polar Pca2₁ ZrO2 with cation-site fractions of 6.25% Ca and 6.25% Mo, no applied stress, one SQS realization with cell contents Zr28Ca2Mo2O64 by r2SCAN+rVV10 => mean Bader charge of Ca 1.59 e, mean Bader charge of Zr 2.69 e, mean Bader charge of Mo 2.85 e, mean Bader charge of O -1.31 e
ZnInGaO4 (R3m, #160), Ce-on-In substitution, ordered structure, +1 charge state by r2SCAN + T-matrix (remark: not checked against measurements; the defect's scattering is probably a little low; a charged defect's resonance can depend on the cell's size; the real, disordered material conducts heat much less well) => lowest resonant phonon-scattering frequency (sharp or broad, from the scattering phase shifts) 2.2 THz
(0001)-oriented SiC (4H polytype) with one OH bonded to each uppermost silicon atom, band of the Si-O stretch of OH bonded to Si (mixed with the motion of the slab's own bonds; bend of OH bonded to Si; 7 modes per cell) at the reacting site after the step O-H* + MoO2Cl2 → O-MoO2Cl* + HCl, 1.0 nm² surface cell by rev-vdW-DF2 (remark: an idealized termination; the product may have lower forms) => mean length of the stretching bonds 1.665 Å
beta-Ga2O3 (C2/m), Al on Ga's site next to Li on Ga's site, charge 0, spin 1, on the Ga site with 4 O at a mean 1.84 Å and the Ga site with 6 O at a mean 2.00 Å, about C1 symmetry by DD-PBE0 on HSE06 geometries => net spin on all the Al atoms -0.01 electrons, net spin on all the Ga atoms -0.03 electrons, net spin on all the Li atoms -0.01 electrons, net spin on all the O atoms 2.05 electrons
elementary step Si2Cl6(ads) → SiCl2SiCl3(ads) + Cl(ads) on CH2CHCH2-precovered (1.9 nm⁻²) δ-Ni2Si(100) with Ni termination, indexed in the b < a < c setting, supercell area of 1.05 nm² by rev-vdW-DF2 (remark: this method missed its lab check on clean surfaces' barriers; any barrier to entering the layer is left out; the saddle is mainly another motion than the bond's breaking) => energy of the transition state relative to the gas-phase reactant -0.78 eV
the reaction Al(CH3)2Cl* → Al(CH3)2* + Cl* on Al/Rh-terminated RhAl(110) precovered with 3.0 PF3 per nm², 1.01 nm² cell by harmonic transition-state theory on r2SCAN+rVV10//rev-vdW-DF2 (remark: the same calculation in rev-vdW-DF2 missed its lab check on clean surfaces' barriers; the saddle has no imaginary mode on a rigid slab; may be too fast, as any rise to the separated fragments isn't counted) => log10 of the forward rate constant in s⁻¹ (200 °C) 9.9, log10 of the forward rate constant in s⁻¹ (300 °C) 10.4, log10 of the forward rate constant in s⁻¹ (400 °C) 10.8, log10 of the reaction probability per collision from the gas (300 °C, if the layer doesn't block it) 0.0
one Ca adatom on free-standing monolayer 1H-MoS2 with one Mo replaced by Nb by rev-vdW-DF2 on r2SCAN+rVV10 geometries (remark: not checked against measurements) => barrier to pass through the sheet from where it lands 7.64 eV
one H2 molecule on free-standing graphene with a four-atom hole (one C and its three neighbours) by HSE06-D3(BJ) on r2SCAN+rVV10 geometries (remark: r2SCAN+rVV10 missed its lab check on the few such cases measured) => adsorption energy (in its physisorption well, negative if bound) -0.060 eV